DD-PBE0 on HSE06 geometries predicts that phosphorus on the aluminum site (P_Al) in corundum (alumina) (charge -3, spin 1/2, about C1 symmetry, nucleus: Al with 3 O at 1.79 Å, 2.31 Å from the atom with the most spin) (remark: this charge is never the stable one) has a ²⁷Al quadrupolar coupling constant of 5.39 MHz and a local spin population from Voronoi analysis of -0.004 electrons.